[r²SCAN+rVV10] BiGeS4 (P-1): ρ = 4.29 g/cm3, energy relative to the most stable decomposition products = 106 meV/atom, atomisation energy per atom = 3.43 eV per atom
[G0W0 from r²SCAN, before the exciton] barium nickel palladium oxide Ba2NiPdO4 (P21/m): computed G0W0 band gap without excitonic effects = 2.61 eV